Within DFT (LDA), monoclinic (P21/c) Hf0.5Zr0.5O2 with Ca on 3.12% of the cation sites and compensating vacancies on 1.56% of the O sites (clamped to the polar phase's (001) plane at -2% biaxial strain, in its own lowest orientation, one quasi-random Zr16Hf15CaO63 cell) (remark: not checked against measurements) is found to have a mean strain-clamped static permittivity, electronic plus ionic of 17.4, a static relative permittivity perpendicular to the film plane, strain held fixed, long axis along the normal and twofold axis lying in the plane of 14.9, an average high-frequency dielectric constant ε∞ of 5.11, a lowest principal static κ at fixed strain of 14.7, a median principal value of the static relative permittivity tensor, constant strain of 18.3 and an ε_max^S (static, largest principal value) of 19.3. a (110) superlattice of rutile TiO2 and HfO2 (3 and 1 cation planes in turn, stress-free, space group Pm, the ideal rutile cell's axes a ≤ b, single domain at 0 K and fixed strain) was studied in r2SCAN+rVV10 with PBEsol's Born charges and ε∞ (remark: this method missed its lab check; the rutile cell can't hold a distortion that may lower it; the cell is polar, so this may be a frozen ferroelectric's response; undoped rutile TiO2 comes out much too soft), where its directionally averaged static relative permittivity εr equals 118, its static εr normal to the layers equals 82.7, its static κ along the a axis equals 58.2, its static permittivity in the b direction equals 58.2 and its static dielectric constant along c equals 238. gadolinium-doped tetragonal Hf0.5Zr0.5O2 (space group P42/nmc) with Gd on 6.25% of its cation sites and compensating vacancies on 1.56% of its O sites (clamped to the polar phase's (111) plane at -2% biaxial strain, in its own lowest orientation, one quasi-random Hf15Zr15Gd2O63 cell) was studied in DFT (LDA) (remark: the same calculation in r2SCAN+rVV10 missed its lab check; the tetragonal cell is distorted, and is tetragonal only on average), where its mean strain-clamped static permittivity, electronic plus ionic equals 30.8, its clamped static out-of-plane κ for a fourfold axis about 55° to the film normal equals 36.0, its lowest principal static κ at fixed strain equals 21.5, its median principal value of the static relative permittivity tensor, constant strain equals 33.4 and its ε_max^S (static, largest principal value) equals 37.5. Within hybrid DFT (HSE06), Fe-substituted polar orthorhombic ZrO2 with Fe on 12.5% of cation sites and 3.12% of the O sites vacant to compensate it (stress-free, one quasi-random Zr28Fe4O62 cell) (remark: the polar phase is strongly distorted) is found to have a mean strain-clamped static permittivity, electronic plus ionic of 26.7, a long-axis (a) static dielectric constant, strain-clamped of 21.1, a low-frequency dielectric constant along [010], clamped cell of 27.2 and a clamped static relative permittivity along the polar axis c of 31.7. Within DFT (LDA), Hf0.5Zr0.5O2 in the tetragonal P42/nmc phase with 6.25% anion-site N substitution and compensating vacancies on 3.12% of the O sites (stress-free, one quasi-random Hf16Zr16O58N4 cell) (remark: the same calculation in r2SCAN+rVV10 missed its lab check; the cell is held, and may deform if free) is found to have a mean strain-clamped static permittivity, electronic plus ionic of 37.1, a lowest principal static κ at fixed strain of 23.3, a median principal value of the static relative permittivity tensor, constant strain of 39.8 and an ε_max^S (static, largest principal value) of 48.2. Within r2SCAN+rVV10, monoclinic (P21/c) Hf0.5Zr0.5O2 with Sc on 12.5% of the cation sites and compensating vacancies on 3.12% of the O sites (clamped to the polar phase's (001) plane at +2% biaxial strain, in its own lowest orientation, one quasi-random Hf14Zr14Sc4O62 cell) (remark: not checked against measurements) is found to have a mean strain-clamped static permittivity, electronic plus ionic of 17.8, a static relative permittivity perpendicular to the film, strain fixed, long and twofold axes in-plane of 19.4, an average high-frequency dielectric constant ε∞ of 4.62, a lowest principal static κ at fixed strain of 15.4, a median principal value of the static relative permittivity tensor, constant strain of 18.4 and an ε_max^S (static, largest principal value) of 19.5. ytterbium-doped tetragonal Hf0.5Zr0.5O2 (space group P42/nmc) with Yb on 18.8% of its cation sites and compensating vacancies on 4.69% of its O sites (stress-free, one quasi-random Hf13Zr13Yb6O61 cell) was studied in DFT (LDA) (remark: the same calculation in r2SCAN+rVV10 missed its lab check; nearer to cubic than to tetragonal), where its mean strain-clamped static permittivity, electronic plus ionic equals 30.5, its lowest principal static κ at fixed strain equals 27.7, its median principal value of the static relative permittivity tensor, constant strain equals 28.3 and its ε_max^S (static, largest principal value) equals 35.4. polar orthorhombic (Pca21) HfO2 with Si on 6.25% of the cation sites ((001) film at -2% biaxial strain, one quasi-random Hf30Si2O64 cell) was studied in DFT (r2SCAN) (remark: not checked against measurements), where its mean strain-clamped static permittivity, electronic plus ionic equals 22.8, its out-of-plane static dielectric constant at fixed strain equals 26.6, its average high-frequency dielectric constant ε∞ equals 4.65, its long-axis (a) static dielectric constant, strain-clamped equals 18.4, its low-frequency dielectric constant along [010], clamped cell equals 23.5 and its clamped static relative permittivity along the polar axis c equals 26.6.